crystal & system & theory & Ir-C distance in the transition state (breaking bond) [Å] & magnitude of the transition state's imaginary frequency (rigid slab) [cm-1] & net Bader charge on the adsorbate in the transition state [e] & zero-point correction to the forward barrier [eV] \\
\hline
reaction IrCp(CO)2* → IrCp(CO)* + CO* on Ir(211) precovered with 5.5 H per nm² & A = 1.82 nm² & rev-vdW-DF2 & 2.41 & 188 & -0.25 & -0.03 \\